Computed values

methylated amorphous SiO2 (a model of SiOCH), with 2.8 Si-CH3 and 1.4 OH per nm², carrying the product of O-H* + MoOF4 → O-MoOF3* + HF, reaction MoOF3* + H2 → MoHF3(OH)*, 1.45 nm² cell by ωB97M-V//r2SCAN+rVV10 (remark: not checked against measurements; one patch of a glass that a learned potential made; the adsorbed and transition states count from slightly different forms of the surface; the reference surface relaxed to a lower form; the slab may have a lower form) → barrier height measured from the adsorbed state 2.33 eV
H-terminated Si₀.₅Ge₀.₅(100)-(2×1) with one H per dimer atom, etch step (*Ge)(*GeH)(*Si)Si(OH) + H2O(g) → (*Ge)(*GeH)Si(OH)2 + *SiH (H2O breaking the Si-Si back bond), at the Si that starts bonded to O at 1.66, Si at 2.36, Ge at 2.40 and Ge at 2.47 Å, whose 2.36 Å bond breaks, 1.22 nm² cell by RPBE//r2SCAN+rVV10 (remark: r2SCAN+rVV10 missed its lab check on barriers; one random arrangement of the alloy) → barrier height ΔE‡ above the adsorbed pre-reaction complex 1.70 eV, transition state energy E_TS referenced to the free reactants 1.54 eV, reverse activation energy 1.52 eV
(111) surface of silicon with one H atop every top-layer Si atom, etch step (*Si)2SiF2 + HF(g) + H2O(g) → (*Si)SiF3 + *SiH + H2O(g) (HF breaking the Si-Si back bond, with H2O as the proton's relay; once the site has reacted with 1 HF), 1.15 nm² cell by HSE06-D3(BJ)//r2SCAN+rVV10 (remark: r2SCAN+rVV10 missed its lab check on barriers; a lower path may exist) → barrier height measured from the adsorbed state 1.60 eV, apparent activation barrier relative to the separated reactants 0.89 eV, E_a,rev (from the adsorbed products) 2.10 eV
(0001) surface of β-Si₃N₄ with 6.0 NH₂ nm⁻² and 6.0 NH nm⁻², etch step (*N)2(*NH)Si(NH2) + HF(g) + HF(g) → (*N)2(*NH)SiF + HF(g) + NH3(g) (HF replacing NH2, with a second HF as the proton's relay), 1.50 nm² cell by ωB97M-V//r2SCAN+rVV10 (remark: r2SCAN+rVV10 missed its lab check on barriers; a higher saddle may lie on the way; the saddle covers only a later part of the step) → activation energy from an intermediate 1.12 eV, apparent activation barrier relative to the separated reactants -0.30 eV